We ran r²SCAN+rVV10 on Y8Te4SeS3 (R-3m) and found that its interband contribution to ε2 at 3 eV is 4.4 and its interband contribution to ε2 at 5 eV is 7.5.
We ran r2SCAN meta-GGA on Ba1 Ga1 Pd1 Zn2 (P4/mmm) and found that its interband contribution to ε2 at 0.5 eV is 8.8, its interband contribution to ε2 at 0.75 eV is 12, its interband contribution to ε2 at 1 eV is 16, its interband contribution to ε2 at 1.25 eV is 15, its interband contribution to ε2 at 1.5 eV is 17 and its interband contribution to ε2 at 2 eV is 23.
We ran r2SCAN meta-GGA on MoPd4Cu (Pmmm) and found that its interband contribution to ε2 at 3 eV is 16 and its interband contribution to ε2 at 5 eV is 5.5.
When Mg1 Ni4 Sc5 (P4/mmm) is calculated with r2SCAN meta-GGA, the interband contribution to ε2 at 0.5 eV is 51, the interband contribution to ε2 at 0.75 eV is 24, the interband contribution to ε2 at 1 eV is 15, the interband contribution to ε2 at 1.25 eV is 10, the interband contribution to ε2 at 1.5 eV is 8.6 and the interband contribution to ε2 at 2 eV is 9.4.
When Cr4 Ru1 V5 (P4/mmm) is calculated with r2SCAN meta-GGA, the interband contribution to ε2 at 3 eV is 32 and the interband contribution to ε2 at 5 eV is 10.
When Pd2 Sn1 Zr1 (P6_3/mmc) is calculated with r2SCAN meta-GGA, the interband contribution to ε2 at 3 eV is 18 and the interband contribution to ε2 at 5 eV is 8.0.
We ran r2SCAN meta-GGA on As3 Sc4 Se1 (Cmmm) and found that its interband contribution to ε2 at 3 eV is 11 and its interband contribution to ε2 at 5 eV is 9.5.
When In3 Pd4 Zr1 (P4/mmm) is calculated with r2SCAN meta-GGA, the interband contribution to ε2 at 0.5 eV is 35, the interband contribution to ε2 at 0.75 eV is 30, the interband contribution to ε2 at 1 eV is 26, the interband contribution to ε2 at 1.25 eV is 21, the interband contribution to ε2 at 1.5 eV is 16 and the interband contribution to ε2 at 2 eV is 14.
When Ga2 Ni1 Rh3 (P4/mmm) is calculated with r2SCAN meta-GGA, the interband contribution to ε2 at 3 eV is 13 and the interband contribution to ε2 at 5 eV is 5.4.
When ordered LaMg0.5Zn1.5Ga2 (P-4m2) is calculated with r2SCAN meta-GGA, the interband contribution to ε2 at 0.5 eV is 49, the interband contribution to ε2 at 0.75 eV is 34, the interband contribution to ε2 at 1 eV is 30, the interband contribution to ε2 at 1.25 eV is 26, the interband contribution to ε2 at 1.5 eV is 25 and the interband contribution to ε2 at 2 eV is 24.
We ran r²SCAN+rVV10 on SrAu2Bi4 (Cmmm) and found that its interband contribution to ε2 at 0.5 eV is 105, its interband contribution to ε2 at 0.75 eV is 59, its interband contribution to ε2 at 1 eV is 45, its interband contribution to ε2 at 1.25 eV is 38, its interband contribution to ε2 at 1.5 eV is 25 and its interband contribution to ε2 at 2 eV is 12.
When C2 La2 Se1 (C2/c) is calculated with r2SCAN meta-GGA, the interband contribution to ε2 at 0.5 eV is 61, the interband contribution to ε2 at 0.75 eV is 14, the interband contribution to ε2 at 1 eV is 11, the interband contribution to ε2 at 1.25 eV is 11, the interband contribution to ε2 at 1.5 eV is 12 and the interband contribution to ε2 at 2 eV is 7.7.
We ran r2SCAN meta-GGA on CaZn3Al (I4mm) and found that its interband contribution to ε2 at 0.5 eV is 40, its interband contribution to ε2 at 0.75 eV is 29, its interband contribution to ε2 at 1 eV is 23, its interband contribution to ε2 at 1.25 eV is 20, its interband contribution to ε2 at 1.5 eV is 18 and its interband contribution to ε2 at 2 eV is 12.
We ran r2SCAN meta-GGA on Ac1 Au1 Zn1 (P6_3/mmc) and found that its interband contribution to ε2 at 0.5 eV is 57, its interband contribution to ε2 at 0.75 eV is 49, its interband contribution to ε2 at 1 eV is 44, its interband contribution to ε2 at 1.25 eV is 37, its interband contribution to ε2 at 1.5 eV is 26 and its interband contribution to ε2 at 2 eV is 9.6.
We ran r2SCAN meta-GGA on C1 Co1 In2 La6 (R-3) and found that its interband contribution to ε2 at 3 eV is 12 and its interband contribution to ε2 at 5 eV is 6.5.
We ran r2SCAN meta-GGA on Mo5 Pt3 (Cmmm) and found that its interband contribution to ε2 at 3 eV is 25 and its interband contribution to ε2 at 5 eV is 11.
When Nb2 Pt1 Rh3 (Cmmm) is calculated with r2SCAN meta-GGA, the interband contribution to ε2 at 3 eV is 30 and the interband contribution to ε2 at 5 eV is 9.8.
When Au1 In3 K1 (I4mm) is calculated with r2SCAN meta-GGA, the interband contribution to ε2 at 0.5 eV is 25, the interband contribution to ε2 at 0.75 eV is 18, the interband contribution to ε2 at 1 eV is 25, the interband contribution to ε2 at 1.25 eV is 30, the interband contribution to ε2 at 1.5 eV is 28 and the interband contribution to ε2 at 2 eV is 13.
When Pd9 Sb2 Zn1 (P4/mmm) is calculated with r2SCAN meta-GGA, the interband contribution to ε2 at 0.5 eV is 51, the interband contribution to ε2 at 0.75 eV is 54, the interband contribution to ε2 at 1 eV is 56, the interband contribution to ε2 at 1.25 eV is 55, the interband contribution to ε2 at 1.5 eV is 43 and the interband contribution to ε2 at 2 eV is 32.
When Al1 Rh4 Sc3 (R-3m) is calculated with r2SCAN meta-GGA, the interband contribution to ε2 at 3 eV is 7.9 and the interband contribution to ε2 at 5 eV is 16.
When Al1 Ga4 Pt3 Sr2 (P-4m2) is calculated with r2SCAN meta-GGA, the interband contribution to ε2 at 0.5 eV is 59, the interband contribution to ε2 at 0.75 eV is 43, the interband contribution to ε2 at 1 eV is 30, the interband contribution to ε2 at 1.25 eV is 27, the interband contribution to ε2 at 1.5 eV is 19 and the interband contribution to ε2 at 2 eV is 14.
We ran r2SCAN meta-GGA on Pd3 Pt4 Ti1 (I4/mmm) and found that its interband contribution to ε2 at 0.5 eV is 87, its interband contribution to ε2 at 0.75 eV is 75, its interband contribution to ε2 at 1 eV is 68, its interband contribution to ε2 at 1.25 eV is 66, its interband contribution to ε2 at 1.5 eV is 55 and its interband contribution to ε2 at 2 eV is 30.
We ran r2SCAN meta-GGA on Cu4 Ga1 Sc1 Ti1 Zn1 (P4/mmm) and found that its interband contribution to ε2 at 0.5 eV is 48, its interband contribution to ε2 at 0.75 eV is 29, its interband contribution to ε2 at 1 eV is 29, its interband contribution to ε2 at 1.25 eV is 30, its interband contribution to ε2 at 1.5 eV is 20 and its interband contribution to ε2 at 2 eV is 11.
We ran r2SCAN meta-GGA on Mg1 Sn1 Tb1 (I4/mmm) and found that its interband contribution to ε2 at 3 eV is 15 and its interband contribution to ε2 at 5 eV is 7.7.